[HSE06 + spin-orbit coupling] SrAl2O4 (P63), holes: maximum S²σ/τ at 600 K = 6.1 ×10¹⁰ W/(m K² s), maximum S²σ/τ at 900 K = 7.0 ×10¹⁰ W/(m K² s)
[r2SCAN+rVV10] monoclinic AuRuTe4 (P2/m): Au-site Vzz = 27.7 ×10²¹ V/m², gold electric field gradient (EFG) asymmetry parameter = 0.49, magnitude of the Au quadrupole coupling constant = 367 MHz, maximum gold nuclear quadrupole resonance (NQR) frequency = 191 MHz
[r²SCAN] Mg2PdAu (P4/mmm), 197Au Mössbauer spectrum: quadrupole splitting (QS) at the Au site = -0.48 mm/s, Au-site Vzz = -4.54 ×10²¹ V/m², gold electric field gradient (EFG) asymmetry parameter = 0.00
[r²SCAN] B2 plutonium arsenide: ħω of the lowest plasmon = 15.37 eV
[r2SCAN with HSE06 band edges] β-silver metavanadate (Cm), tungsten at the vanadium position, lattice site 2a (0.42 0 0.64), host decomposition products as atomic reservoirs (remark: further charges may be stable): formation energy ΔEf with the Fermi level at the center of the bandgap = 0.22 eV
[r²SCAN] monoclinic BaO8OsP2 (C2/m), 189Os Mössbauer spectrum: Os quadrupole interaction eQV_zz = -28.24 mm/s, Os-site Vzz = -39.7 ×10²¹ V/m², osmium electric field gradient (EFG) asymmetry parameter = 0.38
[r2SCAN shifted to the HSE06 gap] K2LaNb6Cl18 (R-3): refractive index at 589 nm = 2.04
[r2SCAN+rVV10 with HSE06 band edges] I-43d Bi4Ge3O12(110) on Pnma YAlO3(100): conduction band offset ΔEc (positive if lower in YAlO3) = -2.90 eV
[revTPSS] hexagonal sodium antimonide (P63/mmc): calculated bandgap energy = 0.56 eV; vs measured: band gap 1.1 eV (hexagonal, Na3As type, n-type)
[r2SCAN+U] monoclinic As3Eu2Zn2 (C2/m): Curie-Weiss temperature θCW = 15 K
[r2SCAN with HSE06 band edges] Pb2ZrTiO6 (R3m), interstitial W, in the growth that favours it most (remark: further charges may be stable): E_f(q = 0, EF = E_VBM) = 7.91 eV, E_f(q = -1, EF = E_VBM) = 11.10 eV, E_f(q = -2, EF = E_VBM) = 14.54 eV
[r2SCAN + spin-orbit coupling] Hf2ZrCo (P4/mmm): Zr orbital moment for magnetization along the c axis = -0.001 μB, m_orb(Hf) for M ∥ a = -0.006 μB, m_orb(Zr) for M ∥ a = 0.003 μB